Simulation summary

hexagonal MoP (P-6m2), freestanding 3.02-nm-thick (0001)-oriented thin film, conduction along [11-20] at 300 K, decomposed by atomic-sphere projection, ordered array of 5.5 fluorine adatoms per nm² on the upper face of 19 atomic layers ending in molybdenum on both sides by r²SCAN => fraction of the ballistic conductance carried by surface states (more than 75% of their weight within 5 Å of the surface) 13 %
OsAl (Pm-3m), free-standing 2.97 nm thick (110) film, 14 atomic layers, 300 K, current along [001], by projection on atomic spheres by r²SCAN => fraction of the ballistic conductance carried by surface states (more than 75% of their weight within 5 Å of the surface) 3 %
cubic Rh (Fm-3m), freestanding 2.96-nm-thick (110)-oriented thin film, 22-layer slab at 300 K, current in the [1-10] direction, from site projections within atomic spheres by r²SCAN (remark: magnetic here, unlike the bulk, perhaps spuriously; functionals differ widely on its moments) => fraction of the ballistic conductance carried by surface states (more than 75% of their weight within 5 Å of the surface) 2 %
orthorhombic ZrSi₂ (Cmcm), freestanding 3.96-nm-thick (010)-oriented thin film, 26 atomic layers, Si termination top and bottom, bulk-truncated d_12(Si–Zr) = 2.14 Å, 300 K, I ∥ [001], site-projected within atomic spheres by r²SCAN => fraction of the ballistic conductance carried by surface states (more than 75% of their weight within 5 Å of the surface) 32 %
cubic RuAl (Pm-3m), freestanding 4.01-nm-thick (110)-oriented thin film, 19-layer slab at 300 K, current in the [001] direction, from site projections within atomic spheres by r²SCAN (remark: a slightly lower magnetic state may exist) => fraction of the ballistic conductance carried by surface states (more than 75% of their weight within 5 Å of the surface) 1 %